First-principles data

orthorhombic Pd4SiAs [Pnma]
functional: r2SCAN meta-GGA
4d-projected local density of states at the Fermi level per eV per palladium atom: 0.25
3p-projected local density of states at the Fermi level per eV per silicon atom: 0.26
4s-projected local density of states at the Fermi level per eV per arsenic atom: 0.13
4p-projected local density of states at the Fermi level per eV per arsenic atom: 0.52

ZrFe5Ga7 [Imm2]
functional: r2SCAN meta-GGA
density of states at the Fermi level: 0.44 per eV per atom

BaSn2Bi [Cmcm]
functional: r²SCAN+rVV10
EFG tensor eigenvalue V_zz for Ba: -0.56 ×10²¹ V/m²
Ba quadrupolar asymmetry parameter η_Q: 0.34
magnitude of e²qQ/h at the Ba site: 3.18 MHz
highest pure quadrupole resonance frequency of barium: 1.62 MHz
EFG tensor eigenvalue V_zz for Sn: 7.31 ×10²¹ V/m²
Sn quadrupolar asymmetry parameter η_Q: 0.56

RbSmGeSe4 [P212121]
functional: r²SCAN+rVV10
Se 4p orbital occupancy per atom: 4.6
DOS-weighted average of E − E_VBM over occupied Se 4p states: -1.83 eV

RbSr(BH4)3 [Pna21]
functional: r²SCAN shifted to the HSE06 gap
RI (long-wavelength limit): 1.58
optical dielectric constant: 2.49
real refractive index (589 nm): 1.59
long-wavelength Δn: 0.002
birefringence at 589 nm: 0.002
V_d: 48

orthorhombic BaCuMnTe3 [Cmcm]
functional: r²SCAN+rVV10
magnetisation μ_0M: 0.28 T
spin polarization at the Fermi level: 78 %

trigonal PbBiPuO6 [P-31c]
functional: r2SCAN meta-GGA
atomic volume: 16.4 Å3/atom

rhombohedral Mn3Sn2S2 [R-3m]
functional: r2SCAN meta-GGA
C11: 79.5 GPa
C12: 10.5 GPa
C13: 33.9 GPa
C33: 122 GPa
C44: 32.4 GPa
C14: 2.7 GPa

orthorhombic InIrS [Pmn2_1]
functional: r²SCAN shifted to the HSE06 gap
refractive index at 589 nm for light polarized along a: 4.00
n (E ∥ b, λ = 589 nm): 4.84
refractive index n_c at 589 nm: 4.81

monoclinic (NH3OH)2TiF6·2H2O [P2_1/c]
functional: r²SCAN+U+rVV10
formation energy from the elements: -1.49 eV atom⁻¹

rhombohedral HgMn4PaS8 [R3m]
functional: r2SCAN meta-GGA
average Bader charge of Hg: 0.61 e
average Bader charge of Mn: 1.30 e
average Bader charge of Pa: 2.37 e
average Bader charge of S: -1.02 e

Ca2PuTiN4 [P2/m]
functional: r2SCAN meta-GGA
worst-axis ρ_0λ: 582 ×10⁻¹⁶ Ω m²
transport spin polarization: 80 %

K3Np2VSe6 [C2/m]
functional: r²SCAN+rVV10
V magnetic moment: 2.47 μB

orthorhombic Ag3P2O7 [Imma]
functional: r2SCAN meta-GGA
bulk elastic modulus: 69 GPa

half-Heusler HfCoAs
functional: r2SCAN meta-GGA
band gap pressure coefficient: 5.2 meV/GPa
theoretical V(dE_g/dV): -0.88 eV
theoretical hydrostatic deformation potential of the lowest direct gap (dE/d ln V): -4.59 eV
inverse volume compressibility: 171 GPa

monoclinic LaGaSe2 [Pm]
functional: r²SCAN+rVV10
ΔE(VB1–VB2): 1.85 eV

monoclinic K2S2O7 [C2/c]
functional: r2SCAN meta-GGA
K/μ: 2.12
longitudinal acoustic velocity: 4.12 km s⁻¹
shear wave velocity: 2.22 km s⁻¹
mean sound velocity v_m: 2.48 km s⁻¹
characteristic Debye temperature Θ: 300 K
glass limit of κ_lat: 0.79 W m⁻¹ K⁻¹

Cu3Au [Pmmn]
functional: r2SCAN meta-GGA
3d-projected local density of states at the Fermi level per eV per copper atom: 0.096
5d-projected local density of states at the Fermi level per eV per gold atom: 0.079

rhombohedral BiMo6Se8 [R-3]
functional: r2SCAN meta-GGA
abs. cross section per particle volume (small sphere in water, 400–700 nm): 7.9 μm²/μm³
abs. cross section per particle volume (small sphere in water, 700–1350 nm): 4.7 μm²/μm³

trigonal Cs2CeNdS4 [P-3m1]
functional: r²SCAN+rVV10
depth of the other spin channel's band edge below the valence band maximum: 2.01 eV
fully spin-polarised energy range at the bottom of the conduction band: 0.04 eV

orthorhombic CsGdZnTe3 [Cmcm]
functional: r²SCAN+rVV10
total magnetic moment per atom: 0.00 Bohr magnetons per atom

tetragonal YSc2SnB [P4/mmm]
functional: r2SCAN meta-GGA
Im ε_inter at ħω = 0.5 eV: 20
Im ε_inter at ħω = 0.75 eV: 15
Im ε_inter at ħω = 1 eV: 16
Im ε_inter at ħω = 1.25 eV: 19
Im ε_inter at ħω = 1.5 eV: 19
Im ε_inter at ħω = 2 eV: 17

rhombohedral MgHgF6 [R-3]
functional: r2SCAN meta-GGA
magnetisation μ_0M: 0.22 T

trigonal Mg2CdSb2 [P3m1]
functional: r²SCAN+rVV10 shifted to the HSE06 gap
RI (long-wavelength limit): 3.82
optical dielectric constant: 14.6
real refractive index (589 nm): 4.76
long-wavelength Δn: 0.271
birefringence at 589 nm: 0.408
direct optical absorption onset E_onset at 1 μm⁻¹: 1.38 eV